Task: estimate the PET-OMat-S (machine-learned potential) result for Nb substituting for Ta in Ta2Mo9 (P-1) (1 in 6).
Answer: substitution energy 0.21 eV

Q: What does BEEF-vdW give for substitutional Ga on the Zn site (site 1 of 2) in Ti$_{12}$AgZn$_3$ (P4/mmm) (site fraction 1/6) (remark: doubtful: it includes the strain energy of another functional's geometry)?
A: The substitution energy is -0.96 eV.

Q: What does MS-B86bl give for substitutional Sc on the Hf site (site 2 of 4) in Hf$_7$C$_3$ (R$\bar{3}$m) (site fraction 1/28) (remark: doubtful: it includes the strain energy of another functional's geometry)?
A: The substitution energy is 0.91 eV.

Q: What does r2SCAN meta-GGA give for substitutional Ba on the Ca site in CaZr$_2$TeO$_8$ (Cmmm) (site fraction 1/4)?
A: The substitution energy is 2.44 eV.